First-principles data

Task: estimate the DFT (r2SCAN) result for Ca,O-codoped wurtzite Al₀.₇₅Sc₀.₂₅N with 2.08% of the cation sites occupied by Ca and 2.08% of the anion sites by O (zero external stress, random alloy modelled by one Al₃₅Sc₁₂CaN₄₇O SQS) (remark: the same calculation in r2SCAN+rVV10 missed its lab check).
Answer: electromechanical coupling kt² 15.8 %

Q: What does DFT (r2SCAN) give for wz-AlN:In,Y with 12.5% In and 12.5% Y as percentages of all cation sites (zero external stress, random alloy modelled by one Al₃₆In₆Y₆N₄₈ SQS) (remark: the same calculation in r2SCAN+rVV10 missed its lab check)?
A: The electromechanical coupling kt² is 8.4 %.

Q: What does DFT (r2SCAN) give for w-AlN:B with B at 20.8% of cation sites (zero external stress, random alloy modelled by one Al₃₈B₁₀N₄₈ SQS) (remark: the same calculation in r2SCAN+rVV10 missed its lab check)?
A: The electromechanical coupling kt² is 1.9 %.

Task: estimate the DFT-PBEsol result for w-Ga₀.₇₅Sc₀.₂₅N:Al with Al at 16.7% of cation sites (zero external stress, random alloy modelled by one Ga₂₈Sc₁₂Al₈N₄₈ SQS) (remark: not checked against measurements).
Answer: electromechanical coupling kt² 8.7 %